LaY3O6 [R3], -1.5% biaxial strain in the (0001) plane, other dimensions held
functional: GGA-PBEsol
energy relative to the unstrained cell: 8.851 meV/atom
mean in-plane stress, positive in tension: -6.205 GPa

LaPt5 [P6/mmm], -1.5% biaxial strain in the (0001) plane
functional: SevenNet-l3i5 (machine-learned potential)
energy relative to the unstrained cell: 7.776 meV/atom
mean in-plane stress, positive in tension: -4.498 GPa

monoclinic LiBO2, -2.25% strain along [001], no Poisson relaxation
functional: CHGNet 0.3.0 (machine-learned potential)
energy relative to the unstrained cell: 0.599 meV/atom
uniaxial stress, positive in tension: -0.896 GPa

beta-Na3PS4, under uniaxial strain of +1.5% in the [111] direction
functional: GGA-PBEsol
energy relative to the unstrained cell: 0.019 meV/atom
uniaxial stress, positive in tension: 0.087 GPa

β-SrSi2 [I41/amd], +1.5% biaxial strain in the (001) plane, other dimensions held
functional: PET-OMAD-S (machine-learned potential)
energy relative to the unstrained cell: 3.470 meV/atom
mean in-plane stress, positive in tension: 1.625 GPa

CdCrSe2 [R3m, No. 160], under uniaxial strain of -1% in the [11-20] direction
functional: SevenNet-0 (machine-learned potential)
energy relative to the unstrained cell: 0.191 meV/atom
uniaxial stress, positive in tension: -0.219 GPa

CoNiGeSi [Pmm2, No. 25], (010) biaxial strain, ε = -1.2%
functional: PET-OMat-S (machine-learned potential)
remark: doubtful: it relaxed to a cell whose proportions differ from the given one's by over 8%
energy relative to the unstrained cell: 1.945 meV/atom
mean in-plane stress, positive in tension: -2.019 GPa

SnGe2Se3 [P-3m1], -0.5% biaxial strain in the (0001) plane
functional: GGA-PBE
energy relative to the unstrained cell: 0.402 meV/atom
mean in-plane stress, positive in tension: -0.472 GPa